Simulation summary

1. monoclinic HfO2 (space group P21/c), N on O's site next to interstitial F, charge -1, spin 1/2, on the O site with 3 Hf at a mean 2.08 Å, about C1 symmetry, nucleus: Hf with 6 O at 2.07 to 2.31 Å, 1 N at 2.10 Å and 1 F at 2.25 Å, 2.1 Å from the atom with the most spin: PBEsol on HSE06 geometries (remark: this charge is never the stable one) integrated spin magnetization in the atom's Voronoi volume 0.008 electrons
2. beta-Si3N4, Fe interstitial defect, charge +2, spin 2, about Ci symmetry, nucleus: Si with 4 N at 1.72 to 1.78 Å, 3.47 Å from the atom with the most spin, mean of 2 alike, the 2nd highest in isotropic coupling's size of 3 such: r2SCAN on HSE06 geometries integrated spin magnetization in the atom's Voronoi volume 0.002 electrons
3. 4H-SiC, F atom occupying a C lattice site paired with an O interstitial defect, 4H polytype, charge 0, spin 1/2, on the quasi-cubic site of C, about Cs symmetry, nucleus: Si with 4 C at 1.87 to 1.90 Å, 3.06 Å from the atom with the most spin: PBEsol on HSE06 geometries (remark: probably depends on the cell's size) integrated spin magnetization in the atom's Voronoi volume 0.025 electrons
4. diamond cubic Si (space group Fd-3m), Cl on Si's site, charge +2, spin 1/2, about C2v symmetry, nucleus: Si with 4 Si at 2.35 to 2.36 Å, 5.68 Å from the atom with the most spin, mean of 2 alike: PBEsol on HSE06 geometries (remark: another electronic state than HSE06's) integrated spin magnetization in the atom's Voronoi volume 0.004 electrons
5. N2 O1 Si2 (space group Cmc21), Al atom occupying a Si lattice site paired with a H interstitial defect, charge +1, spin 1/2, about C1 symmetry, nucleus: Si with 1 O at 1.61 Å and 3 N at 1.70 to 1.77 Å, 1.77 Å from the atom with the most spin: DD-PBE0 on HSE06 geometries integrated spin magnetization in the atom's Voronoi volume -0.004 electrons
6. alpha-quartz SiO2 (space group P3221), C atom occupying an O lattice site paired with a Sn atom occupying a Si lattice site, charge +1, spin 1/2, about C1 symmetry, nucleus: Si with 4 O at 1.59 to 1.70 Å, 2.93 Å from the atom with the most spin: DD-PBE0 on HSE06 geometries (remark: this charge is never the stable one) integrated spin magnetization in the atom's Voronoi volume 0.007 electrons
7. Ga1 N1, Co interstitial defect, charge +2, spin 3/2, about C3v symmetry, nucleus: Ga with 4 N at 1.90 to 2.02 Å and 1 Co at 2.58 Å, 2.58 Å from the atom with the most spin, mean of 3 alike: PBEsol on HSE06 geometries integrated spin magnetization in the atom's Voronoi volume -0.001 electrons